First-principles data

Calculations on ordered W0.5Mo0.5O2 (space group Cmmm) (-0.75% uniaxial strain along [001]) with TPSS yield a D(E) averaged from about 0.2 eV below to about 0.2 eV above EF of 0.282 states/eV per atom. With HSE, we obtain for CoNiB2 (space group Amm2) (at 4 GPa) a D(E) averaged from about 0.2 eV below to about 0.2 eV above EF of 0.316 states/eV per atom and a mean Fermi velocity ⟨vF⟩ of 5.198 10⁵ m/s.